Computed values

| Crystal | Symmetry | Case | Method | Remark | Result |
|---|---|---|---|---|---|
| CsAcO2 | P63/mmc | - | DFT (r2SCAN) | - | density 7.129 g/cm³; mean distance to the nearest neighbour 2.715 Å; lattice constant a 3.900 Å; lattice constant c 13.87 Å; mean distance from the O site to its 3 nearest neighbours 2.559 Å |
| ordered Mg₀.₅Zn₀.₅Se₀.₂₅S₀.₇₅ | C2 | - | r2SCAN+D3(BJ)-ATM | doubtful: it includes the strain energy of another functional's geometry | energy of mixing from MgZnSe2 and MgZnS2 in the I-42d structure 4.417 meV/atom |
| ordered TaAl₁.₅In₀.₅ | Fmmm | - | r2SCAN+SOC | - | density of states within about 0.2 eV of the Fermi level 0.531 states/eV per atom |
| Mg2HfZr7Zn2 | I4mm | +1% uniaxial strain along [001] | hybrid DFT (HSE06) | - | density of states within about 0.4 eV of the Fermi level 0.610 states/eV per atom; energy relative to the unstrained cell 0.355 meV/atom; uniaxial stress, positive in tension 0.436 GPa |